DFT results

Formula; Space group; System; Theory; Theoretical widest gap near the Fermi level [eV]; Theoretical gap between filled and empty levels [eV]; Net spin moment of the cell [μB]; Largest spin moment on one atom [μB]
CdPtF6; R-3; Bi substituting for Pt, 1 in 4; HSE06@PBE; 2.614; 1.083; 1; 0.178